DFT results

A neutral Li interstitial in LiH2SeI [Pmma] (40-atom cell) was studied in GGA-PBEsol, where its calculated largest gap near E_F equals 1.961 eV and its calculated energy gap between occupied and unoccupied states equals 0.360 eV.
Within r2SCAN+D3(BJ), a neutral In vacancy defect (site 1 of 4) in In4Al4PAs7 [R3m, rhombohedral] (48 atoms per supercell) (remark: doubtful) is found to have a calculated largest gap near E_F of 0.441 eV.
Te substituting for P (site 1 of 2) in Ga3Al2P2As3 [Cm] (1 in 6) was studied in HSE, where its calculated largest gap near E_F equals 2.038 eV and its calculated energy gap between occupied and unoccupied states equals 0.000 eV.
A neutral As vacancy defect (site 2 of 6) in InGa3Al2As6 [Pm, monoclinic] (48 atoms per supercell) was studied in HSE, where its calculated largest gap near E_F equals 0.915 eV and its calculated energy gap between occupied and unoccupied states equals 0.000 eV.
SnGe3O8 [C2, monoclinic] was studied in r²SCAN, where its calculated largest gap near E_F equals 3.519 eV and its calculated energy gap between occupied and unoccupied states equals 3.519 eV.
Hg substituting for In in Cs2RbInI4 [P2/m] (1 in 4) was studied in HSE, where its calculated largest gap near E_F equals 2.356 eV, its calculated energy gap between occupied and unoccupied states equals 0.823 eV, its total magnetic moment per cell equals 1 μB and its maximum local spin moment equals 0.480 μB.
Neutral S on the Bi site (3-fold site) in a sheet of Bi2Sb2S3Se3 (30 atoms per supercell) was studied in PBEsol+D3(BJ) (remark: doubtful), where its calculated largest gap near E_F equals 0.367 eV.
Within HSE, LiBa2ReN4 [P21/m, monoclinic] is found to have a calculated largest gap near E_F of 2.884 eV and a calculated energy gap between occupied and unoccupied states of 2.884 eV.
Na2NiVF7 [Imma] was studied in B1WC (remark: not the ground state; doubtful), where its calculated largest gap near E_F equals 2.631 eV.
Within r²SCAN, Nb-site Ti (site 2 of 2) in MgGeNb2O8 [Cm, monoclinic] (sublattice concentration 1/8) is found to have a calculated largest gap near E_F of 3.594 eV and a calculated energy gap between occupied and unoccupied states of 0.000 eV.
Neutral P on the As site (site 2 of 5) in Ga6Al2P3As5 [Pm, monoclinic] (32 atoms per supercell) was studied in evGW0@r2SCAN, where its calculated largest gap near E_F equals 1.873 eV and its calculated energy gap between occupied and unoccupied states equals 1.873 eV.
Within EV93, Te-site P in Sr2OTe [P4/nmm, tetragonal] (sublattice concentration 1/8) is found to have a calculated largest gap near E_F of 1.523 eV and a calculated energy gap between occupied and unoccupied states of 0.516 eV.
Within SCAN, NaMg15C24 [Cm, monoclinic] (remark: doubtful: the moment doesn't fit the electron count, so bands are partly filled on this k-mesh) is found to have a calculated largest gap near E_F of 1.644 eV and a calculated energy gap between occupied and unoccupied states of 0.000 eV.
A neutral Cl self-interstitial in CsCaMnCl6 [C2, monoclinic] (27 atoms per supercell) was studied in GGA-PBEsol (remark: doubtful), where its calculated largest gap near E_F equals 0.811 eV.
S substituting for Se (next to 3 Sb) in Sn2Sb2Se5 [P-3m1] (2.86% S) was studied in HSE, where its calculated largest gap near E_F equals 0.376 eV and its calculated energy gap between occupied and unoccupied states equals 0.376 eV.
B substituting for Si in Rb2SiS3 [C2/m] (1 in 6) was studied in PBE0, where its calculated largest gap near E_F equals 2.688 eV, its calculated energy gap between occupied and unoccupied states equals 2.688 eV, its total magnetic moment per cell equals 1 μB and its maximum local spin moment equals 0.305 μB.
Within HSE, wurtz-stannite Cu2CdSnS4 (remark: doubtful) is found to have a calculated largest gap near E_F of 1.277 eV. In experiments on Cu2CdSnS4 (tetragonal, I-42m), the band gap is 1.39 eV.
A neutral Te vacancy defect (site 3 of 6) in Cd7STe6 [R3m, rhombohedral] (42 atoms per supercell) was studied in HSE, where its calculated largest gap near E_F equals 1.136 eV and its calculated energy gap between occupied and unoccupied states equals 1.136 eV.
Within rVV10, a neutral Se vacancy defect (site 1 of 6) in HfSnSSe3 [P3m1, trigonal] (36 atoms per supercell) is found to have a calculated largest gap near E_F of 0.209 eV and a calculated energy gap between occupied and unoccupied states of 0.209 eV.
A neutral S vacancy defect (site 4 of 7) in a sheet of Hf4S7Se (36 atoms per supercell) was studied in HSE, where its calculated largest gap near E_F equals 1.801 eV and its calculated energy gap between occupied and unoccupied states equals 0.000 eV.
A neutral Cu vacancy defect in Gd3Cu3Sb4 [I-43d, cubic] (40 atoms per supercell) was studied in HSE (remark: doubtful), where its calculated largest gap near E_F equals 0.419 eV.
Cu-site Zn (site 1 of 3) in Cu3Mo2O9 [P-1, triclinic] (sublattice concentration 1/6) was studied in N12-SX (remark: doubtful), where its calculated largest gap near E_F equals 3.236 eV, its calculated energy gap between occupied and unoccupied states equals 3.236 eV, its total magnetic moment per cell equals 3 μB and its maximum local spin moment equals 0.737 μB.
Within HSE, Sb-site As (next to 2 Al and 2 In) in InGaAl3Sb5 [P1, triclinic] (sublattice concentration 1/15) is found to have a calculated largest gap near E_F of 1.343 eV and a calculated energy gap between occupied and unoccupied states of 1.343 eV.
Ca-site W in K2NiF4-type Ca2SiO4 [I4/mmm, tetragonal] (sublattice concentration 1/10) was studied in DD-r2SCANH, where its calculated largest gap near E_F equals 2.782 eV, its total magnetic moment per cell equals 2 μB and its maximum local spin moment equals 1.542 μB.